Simulation summary

[DFT (r2SCAN)] amorphous ternary oxide containing gallium and zinc in a mole ratio of 2 to 1, Ga atom (bonded to 5 O; 3.54 Å from the defect) at interstitial H (charge -1; as H on metal; nearest metals Ga at 1.6 Å, Ga at 3.3 Å, Ga at 3.4 Å, Ga at 3.5 Å and Ga at 3.5 Å) (remark: not checked against measurements; a learned potential made the glass; usually not the lowest form at this charge; without the cell's charged background, about 0.2 eV higher per unit of positive charge; with the core hole its sign may differ): initial-state Ga 1s core-level binding energy shift relative to the Ga average in the defect-free film = 0.02 eV, defect-induced initial-state shift in the Ga 1s binding energy of the same atom = 0.06 eV
[DFT (r2SCAN)] a-In–Ga–Zn–O with cation ratio In:Ga:Zn = 1:4:1, Ga atom (bonded to 5 O; 3.58 Å from the defect) at an O vacancy holding two H (charge 0; as two H on metals; the missing O was bonded to 1 In, 1 Ga and 1 Zn; nearest metals Ga at 1.7 Å, Zn at 2.1 Å, In at 2.3 Å, Ga at 3.3 Å and Ga at 3.7 Å) (remark: not checked against measurements; a learned potential made the glass; with the core hole its sign may differ): initial-state Ga 1s core-level binding energy shift relative to the Ga average in the defect-free film = 0.23 eV, defect-induced initial-state shift in the Ga 1s binding energy of the same atom = 0.12 eV